{"compound": "BO9Tb3W", "space_group": "P6_3, No. 173", "system": "(11-20) slab, top layer Tb, then TbO2, from the bulk band edges", "method": "r²SCAN", "remark": "4f levels left out", "ionization potential [eV]": 5.8}
{"compound": "stannite Ag2CdS4Sn", "system": "Ag_Cd defect", "method": "r2SCAN+rVV10 with HSE06 band edges", "unpaired electrons (charge 0)": 1, "unpaired electrons (charge -1)": 0.00}